First-principles data

Within r2SCAN+rVV10, the tetragonal (P42/nmc) phase of ZrO2 doped with Nd on 6.25% of cation sites, with 1.56% of the O sites vacant for charge compensation (in-plane lattice fixed to the polar phase's (111) plane at 0% biaxial strain, most stable orientation of this phase, one Zr30Nd2O63 special quasirandom structure) (remark: this method missed its lab check; the tetragonal cell is distorted, and is tetragonal only on average) is found to have an energy above the polar Pca2_1 film of 0.0 meV per formula unit.